C34H30N4O12 (space group P-1) by r2SCAN+rVV10 shifted to the HSE06 gap -> calculated excess of the optical onset over the energy gap 0.08 eV, absorption threshold for vertical transitions at α = 10 μm⁻¹ 2.85 eV, direct absorption coefficient at 589 nm 0.00 per μm, theoretical maximum power conversion efficiency of a 0.5 μm thick solar cell from direct absorption 11.1 %
strontium iron tungstate (space group P-1) by r2SCAN+U shifted to the HSE06 gap -> calculated excess of the optical onset over the energy gap 0.15 eV, absorption threshold for vertical transitions at α = 10 μm⁻¹ 2.37 eV, direct absorption coefficient at 589 nm 0.00 per μm, theoretical maximum power conversion efficiency of a 0.5 μm thick solar cell from direct absorption 15.4 %
Al3NiSc3Sn2 (space group P-62m) by r2SCAN meta-GGA -> wavelength at the reflectance minimum 560 nm, reflectivity at the bottom of the spectral dip 46 %
BiSbSe5Sr2 (space group Cmc21) by r2SCAN+rVV10 -> atomic volume 29.0 A^3/atom
O12Tl2W3Zr (space group R-3m) by HSE06 hybrid DFT -> calculated band-gap energy 4.00 eV
CrSO4·5H2O (space group P-1) by HSE06 hybrid DFT -> calculated band-gap energy 4.13 eV
C14H8Mn2N2O10 (space group P21/c) by r2SCAN+rVV10 -> Mn quadrupolar coupling magnitude 21.1 MHz, highest pure quadrupole resonance frequency of manganese 5.62 MHz
Pd3Pt4Au2 (space group P3m1) by r2SCAN meta-GGA -> net spin moment μ_S from a spin-orbit calculation 0.96 μB per formula unit
Y3FeC4 (space group Immm) by r2SCAN meta-GGA -> E_form -0.29 eV per atom
C32H24N6O2 (space group P-1) by HSE06 hybrid DFT -> calculated minimum direct band gap 3.94 eV, calculated E_g^SOC 3.92 eV
SSe2SiTl2 (space group C2/m) by r2SCAN+rVV10 shifted to the HSE06 gap -> refractive index along the b axis at 589 nm 2.96, principal refractive index at 589 nm (15° from a) 3.06, 589 nm refractive index for polarization 48° off the c-axis 3.28
CeLi3S6Y2 (space group C2/m) by r2SCAN meta-GGA -> spacing between the uppermost valence band and the next one of like spin 1.85 eV, energy distance to the opposite-spin VBM 1.83 eV
Ca2GeRh (space group Amm2) by r2SCAN meta-GGA -> 4d orbital population per Rh atom (occupied states) 8.8, E_F-referenced center of mass of the occupied Rh 4d partial DOS -2.19 eV, 4s orbital population per Ge atom (occupied states) 1.6, E_F-referenced center of mass of the occupied Ge 4s partial DOS -8.70 eV, 4p orbital population per Ge atom (occupied states) 3.6, E_F-referenced center of mass of the occupied Ge 4p partial DOS -2.53 eV
MnN6Ti5 (space group C2/m) by r2SCAN meta-GGA -> manganese 3d density of states at the Fermi energy per eV per manganese atom 0.23, titanium 3d density of states at the Fermi energy per eV per titanium atom 0.73, nitrogen 2p density of states at the Fermi energy per eV per nitrogen atom 0.11
Na8TiP4 (space group Fd-3m) by r2SCAN meta-GGA -> valence-band separation E_v1 − E_v2 0.00 eV
AlCo6La12 (space group Im-3) by r2SCAN meta-GGA -> 3p orbital population per Al atom (occupied states) 2.2, E_F-referenced center of mass of the occupied Al 3p partial DOS -1.11 eV
beta-thallium(I) nitrate by r2SCAN meta-GGA -> shortest N–O bond length 1.24 angstrom, shortest Tl–O bond length 2.84 angstrom
AsNi8 (space group I4/mmm) by r2SCAN meta-GGA -> Re ε_r at 633 nm wavelength -12, imaginary relative permittivity (2nk) at 633 nm 22
Ba3P3Zn (space group Cmce) by r2SCAN+rVV10 -> 5p orbital population per Ba atom (occupied states) 6.0, E_F-referenced center of mass of the occupied Ba 5p partial DOS -12.80 eV, 3d orbital population per Zn atom (occupied states) 10, E_F-referenced center of mass of the occupied Zn 3d partial DOS -6.64 eV, 3p orbital population per P atom (occupied states) 4.7, E_F-referenced center of mass of the occupied P 3p partial DOS -1.17 eV
CdHg2O6Se (space group P-1) by r2SCAN meta-GGA -> valence-band separation E_v1 − E_v2 0.28 eV
Au2Bi4Pd (space group R-3m) by r2SCAN+rVV10 -> volume-normalized absorption cross section of a small nanosphere in water (400–700 nm) 16 μm²/μm³, volume-normalized absorption cross section of a small nanosphere in water (700–1350 nm) 3.5 μm²/μm³
CuCoAs2O7 (space group P1) by r2SCAN+U -> largest sphere-integrated spin magnetic moment 2.57 Bohr magnetons
Au12Si7Y2 (space group P-3) by r2SCAN meta-GGA -> E_form -0.22 eV per atom
PdPt2AuO6 (space group Cmmm) by r2SCAN meta-GGA -> modulus of the Au atomic spin moment with SO coupling 0.39 Bohr magnetons
Fe(C4H4N8)(SCN)2·2H2O (space group P-1) by r2SCAN+rVV10 shifted to the HSE06 gap -> refractive index n (λ → ∞) 2.07, ε_inf 4.27, RI at 589 nm 1.88, zero-frequency electronic birefringence Δn(0) 0.557, birefringence at 589 nm 0.833, absorption threshold for vertical transitions at α = 1 μm⁻¹ 1.90 eV
AuInMg4 (space group Pmmm) by r2SCAN meta-GGA -> gold 5d density of states at the Fermi energy per eV per gold atom 0.026, indium 5s density of states at the Fermi energy per eV per indium atom 0.051, indium 5p density of states at the Fermi energy per eV per indium atom 0.74
CaBiCrO5 (space group Pbca) by r2SCAN+U -> energy above hull (E_hull) 24 meV/atom, theoretical density 5.42 g/cm^3, formation enthalpy with spin-orbit coupling -2.116 eV per atom
IrYZn (space group Cmcm) by r2SCAN meta-GGA -> unscreened Drude ħω_p 3.91 eV, lowest of the three principal unscreened plasma energies 2.95 eV, lowest-energy plasmon 13.19 eV, negative of the ratio of the real to the imaginary part of the permittivity at 633 nm 0.07, opaque-surface solar absorptance α_sol 43 %, luminous transmittance T_lum for a 10 nm thin film 31 %
C13H18BrNO2 (space group P21) by r2SCAN+rVV10 -> conduction-band effective mass 15.00 m_0
La8Mg (space group I4/mmm) by r2SCAN meta-GGA -> bandwidth of hyperbolic dispersion 0.00 eV, ⟨ε_2^inter⟩ (800–2500 nm) 65
Ga3Pd2Sr2 (space group C2/m) by r2SCAN meta-GGA -> volume-normalized absorption cross section of a small nanosphere in water (400–700 nm) 23 μm²/μm³, volume-normalized absorption cross section of a small nanosphere in water (700–1350 nm) 7.1 μm²/μm³
F6Hg2Sn (space group P-1), 119Sn Mössbauer parameters by r2SCAN+rVV10 -> tin isomer shift referenced to SnO2 or CaSnO3 -0.21 mm/s, QS(Sn) -0.83 mm/s, electric field gradient V_zz at Sn 9.70 ×10²¹ V/m², (V_xx − V_yy)/V_zz at the Sn site 0.40